Computed values

compound, space group, method, result
Ca5Rh2Au2, Cmce, r2SCAN meta-GGA, mean Bader effective charge Q_B of Ca 1.32 e; mean Bader effective charge Q_B of Rh -1.83 e; mean Bader effective charge Q_B of Au -1.46 e
Co5SbO8, C2/c, r²SCAN+U, mean Bader effective charge Q_B of Co 1.45 e; mean Bader effective charge Q_B of Sb 3.02 e; mean Bader effective charge Q_B of O -1.28 e